First-principles data

With hybrid DFT (HSE06), we obtain for a (110)-oriented Al5AgCo4 surface in P4/mmm (4.0 Å film) a calculated band gap of 0.0 eV.
Calculations on Cd2RaP2 in I4/mmm with hybrid DFT (HSE06) yield a calculated band gap of 0.9 eV.
With DFT-LDA, we obtain for the (110) surface of Rb4KF5 in I4/m (12.4 Å film) (remark: doubtful: it includes the strain energy of another functional's geometry) a surface energy of 0.3 J/m².
With PET-OMat-S (machine-learned potential), we obtain for Co2Ga3Sn in Fmm2 a shear modulus (Hill average) of 48.82 GPa, a Young's modulus (Hill average) of 124.8 GPa, a highest zone-centre vibration of the computed cell of 286.8 cm⁻¹, a Poisson's ratio (Hill average) of 0.278, a longitudinal speed of sound in a polycrystal of 4.527 km/s and a transverse speed of sound in a polycrystal of 2.511 km/s.